compound & space group & system & theory & remark & reciprocal of the direction-averaged inverse hole effective mass [m0] \\
\hline
CsCl-type strontium sulfide & - & at 4.5 gigapascals & PBEsol & - & 0.378 \\
CH4N2Te & Pnma & - & OFR2 & doubtful & 2.379 \\
Cs2NaYbCl6 & Fm-3m & - & PBEsol & doubtful & 1.703 \\
TlYbSe2 & P63/mmc & on the lattice of CsYbSe2 & r2SCAN & 4f levels left out & 0.369 \\